{"compound": "Hf1 Si2", "space_group": "No. 63", "system": "Si-site vacancy", "method": "r²SCAN + transition-state theory with r²SCAN vibrations", "remark": "this method missed its lab check on diffusion in compounds", "log10(D_defect,a / cm² s⁻¹) at 300 °C": -14.9}
{"compound": "In1 P1", "space_group": "No. 216", "system": "coherent twin boundary on (111), twinned by rotation, not reflection, both in-plane axes shortened by 2%", "method": "PBEsol on r²SCAN geometries", "−eΔφ across the fault, going toward the cation face (φ = electrostatic potential) [eV]": 0.004}
{"compound": "amorphous InGaZnO4 (cooled at 270 K/ps)", "system": "O atom (neighbours Zn at 1.96 Å (which has 4 O), Zn at 2.04 Å (4 O), In at 2.14 Å (5 O), In at 2.31 Å (4 O); 5.13 Å from the defect) at an O vacancy holding one H (charge 0; as H on metal; the missing O was bonded to 2 In and 1 Ga; nearest metals Ga at 1.7 Å, In at 2.3 Å, In at 3.3 Å, Ga at 3.5 Å and Zn at 3.7 Å)", "method": "LAK on r²SCAN geometries", "remark": "not checked against measurements; a learned potential made the glass; this form is never the stable one in HSE06", "¹⁷O a_iso [MHz]": -84.0, "¹⁷O hyperfine coupling A_xx (smallest-magnitude principal value) [MHz]": -71.0, "intermediate-magnitude principal component of the oxygen-17 hyperfine interaction [MHz]": -72.0, "¹⁷O hyperfine tensor eigenvalue of greatest magnitude [MHz]": -109}
{"compound": "Si2ON2", "space_group": "Cmc21", "system": "interstitial As, with the pure elements as reservoirs", "method": "hybrid DFT (HSE06)", "remark": "a lower state may be missing; not checked against measurements", "defect formation energy at mid-gap [eV]": 5.53, "stable charge state q at midgap E_F [e]": 1, "formation energy in the +3 charge state with the Fermi level at the valence band maximum [eV]": 0.17, "formation energy in the +2 charge state with the Fermi level at the valence band maximum [eV]": 0.57, "formation energy in the +1 charge state with the Fermi level at the valence band maximum [eV]": 2.23, "formation energy in the 0 charge state with the Fermi level at the valence band maximum [eV]": 5.57}
{"compound": "clean Cu(111) surface", "system": "reaction C4H9S* → C4H9* + S* at a full inhibitor layer of butanethiol (bound by BuSH → C4H9S* + ½ H2; 6.1 per nm²), surface cell area 1.48 nm²", "method": "RPBE//r²SCAN+rVV10", "remark": "r2SCAN+rVV10 missed its lab check on layers' densities and losses; the products may lie far above their lowest places", "reaction energy excluding product desorption [eV]": 1.49}
{"compound": "dissociative electron attachment to gas-phase MgH(NH2) yielding Mg(NH2)⁻ + H", "method": "CCSD(T)//ωB97X-D3(BJ)", "remark": "not checked against measurements", "thermochemical onset at 0 K [eV]": 1.90}
{"compound": "a 5-atom Ti cluster on α-cristobalite SiO2(101) with 4.9 F per nm²", "system": "lowest form found, unreacted with the surface", "method": "r²SCAN+rVV10", "remark": "this method missed its lab check; rests on an intact structure that is metastable against reacting with the surface", "average adatom–adatom binding energy per atom of the cluster, isolated-adatom reference (positive = attractive) [eV]": 2.42, "E/atom above the bulk metal [eV]": 2.20, "E_b = (E_slab + n E_atom − E_cluster/slab)/n [eV]": 2.67, "binding energy relative to separate adsorbed clusters of 3 and 2 atoms (positive if bound) [eV]": 3.09}
{"compound": "θ-Al2O3", "space_group": "No. 12", "system": "migration of the Si_Al–V_Al pair, path: the lowest for long-range travel along one line, charge -2", "method": "hybrid DFT (HSE06)", "remark": "not checked against measurements", "diffusion barrier [eV]": 3.53}
{"compound": "Cu-doped Al Σ5 (310)[001] symmetric tilt grain boundary (fcc)", "system": "area per solute atom of 1.01 nm²", "method": "RPBE", "remark": "only its sign in r2SCAN was checked against measurements", "Rice-Wang strengthening energy per solute atom (positive = strengthening, negative = embrittling), solute in its most stable site on either fracture surface [eV]": 0.17}
{"compound": "the gas-phase dissociative ionization e⁻ + InMe(SMe) → In(SMe)⁺ + CH3 + 2 e⁻", "method": "CCSD(T)//ωB97X-D3(BJ)", "remark": "not checked against measurements", "thermochemical onset at 0 K [eV]": 8.73}
{"compound": "β-Si3N4(0001) slab carrying 6.0 OH and 6.0 NH surface groups per nm²", "system": "reaction N-H* + Hf(NMe2)4 → N-Hf(NMe2)3* + HNMe2 (Hf(NMe2)4 = tetrakis(dimethylamido)hafnium) at a full inhibitor layer of bis(dimethylamino)dimethylsilane (bound by SiMe2(NMe2)2 + H* → SiC4H12N* + C2H7N; 2.0 per nm²), surface cell area 1.50 nm²", "method": "r²SCAN+rVV10", "remark": "not checked against measurements; a surface atom is drawn up, over an unknown barrier; from a constrained structure, not a true saddle; other bonds change too; the slab has a lower form", "TS energy relative to separated reactants [eV]": 4.37, "activation energy E_a referenced to the adsorbed state [eV]": 4.94, "ΔE_TS, inhibited minus uninhibited surface, each at its best site [eV]": 4.72}
{"compound": "aqueous cleavage of the Si-O bond of Si(OPO(OH)2)(OSiH3)2-OSiH3 (a cluster model of SiO2) by HF with H3O⁺", "system": "1 M pre-complexed etchant, +3 explicit H2O, associative route", "method": "PBE0-D3(BJ)/SMD//B3LYP-D4", "remark": "this method missed its lab check", "free energy of the pre-reaction complex with respect to the isolated reactants at 25 °C [kJ/mol]": -0.5, "Gibbs free energy difference ΔG at 25 °C of transition state 1 (Si-F formation accompanied by H transfer) with respect to the sum of the isolated reactants [kJ/mol]": 46.8, "Gibbs free energy at 25 °C of adduct intermediate Int1 referenced to the infinitely separated reactants [kJ/mol]": 19.9, "TS2 free energy referenced to the free reactants (H-transfer step, T = 25 °C) [kJ/mol]": 29.4, "ΔG(IM2) relative to isolated reactants (adduct, T = 25 °C) [kJ/mol]": 20.4, "Gibbs energy ΔG of the Si–O bond-breaking transition state TS3 at 25 °C referenced to infinitely separated reactants [kJ/mol]": 24.9}